First-principles data

## methylated amorphous SiO2 (a model of SiOCH), with 2.8 Si-CH3 and 1.4 OH per nm², pyrrole adsorbed, 1.45 nm² cell
transition-state theory on r²SCAN+rVV10 results
remark: not checked against measurements; one patch of a glass that a learned potential made; the slab may have a lower form
Arrhenius activation energy of molecular desorption at 250 °C: 0.58 eV
log10 of the prefactor of molecular desorption in s⁻¹ at 250 °C: 16.1
150 °C rate constant for desorption as the intact molecule, as log10(k/s⁻¹): 9.2
250 °C rate constant for desorption as the intact molecule, as log10(k/s⁻¹): 10.6
350 °C rate constant for desorption as the intact molecule, as log10(k/s⁻¹): 11.5
450 °C rate constant for desorption as the intact molecule, as log10(k/s⁻¹): 12.1